First-principles data

| Formula | Space group | System | Theory | Remark | Density of states N(E) averaged over approximately E_F ± 0.2 eV [states/eV per atom] |
|---|---|---|---|---|---|
| PtAgCu3 (11-20) | R3m | 6.8 Å thick layer | DFT-r2SCAN | doubtful | 0.439 |